First-principles data

[r²SCAN shifted to the HSE06 gap] monoclinic Eu1 O14 P5 (P2_1/c): static refractive index n(0) = 1.58, clamped-ion dielectric permittivity ε(∞) = 2.51, index of refraction n for 589 nm light = 1.60, long-wavelength birefringence = 0.018, optical birefringence at 589 nm = 0.020, reciprocal dispersive power = 46
[r²SCAN shifted to the HSE06 gap] CaIn2S4 (Cccm): static refractive index n(0) = 2.37, clamped-ion dielectric permittivity ε(∞) = 5.63, index of refraction n for 589 nm light = 2.51, long-wavelength birefringence = 0.208, optical birefringence at 589 nm = 0.245, reciprocal dispersive power = 13
[r²SCAN+U+rVV10 shifted to the HSE06 gap] rhombohedral I8 Mg3 V1 (R-3m): static refractive index n(0) = 2.04, clamped-ion dielectric permittivity ε(∞) = 4.17, index of refraction n for 589 nm light = 2.10, long-wavelength birefringence = 0.044, optical birefringence at 589 nm = 0.051, reciprocal dispersive power = 26
[r²SCAN shifted to the HSE06 gap] K3PuNb2O9 (P-3m1): static refractive index n(0) = 2.19, clamped-ion dielectric permittivity ε(∞) = 4.82, index of refraction n for 589 nm light = 2.29, long-wavelength birefringence = 0.009, optical birefringence at 589 nm = 0.014, direct-transition absorption onset at α = 1 × 10⁴ cm⁻¹ = 3.28 eV